Simulation summary

Compound  Space group  Theory  Total magnetic moment per atom [μB/atom]
Hf9ZrInGa3C6Sb  P3m1  DFT-r2SCAN  0.0
orthorhombic SrAs  Immm  DFT-r2SCAN  0.0
monoclinic Nb<sub>5</sub>N<sub>6</sub>  C2/m  DFT-r2SCAN  0.0
RuAsP  Pmn21  DFT-r2SCAN  0.0
TiWN2  P-6m2  DFT-r2SCAN  0.0
trigonal BiSn<sub>4</sub>Ga  P-3m1  DFT-r2SCAN  0.0
monoclinic InZn<sub>4</sub>Na<sub>3</sub>F<sub>12</sub>  Pm  r2SCAN+rVV10  0.0
orthorhombic NbAg<sub>2</sub>RbS<sub>4</sub>  I222  r2SCAN+rVV10  0.0